Calculated properties

Within SevenNet-l3i5+D3(BJ) (machine-learned potential), Sr3CdS4 (Pm-3m) (remark: without LO-TO splitting) is found to have a highest Γ-point phonon frequency of 238 cm^-1.

Within GAM, PtRu (P4/mmm, No. 123) (+6.75% shear strain between [100] and [001]) (remark: without LO-TO splitting) is found to have a highest Γ-point phonon frequency of 231 cm^-1.

Within DFT (PBEsol), La2RuGaSb (P4/mmm) (remark: without LO-TO splitting) is found to have a highest Γ-point phonon frequency of 339 cm^-1.

CdFr2H4 (I4/mmm, No. 139) was studied in SOGGA (remark: without LO-TO splitting), where its highest Γ-point phonon frequency equals 1093 cm^-1.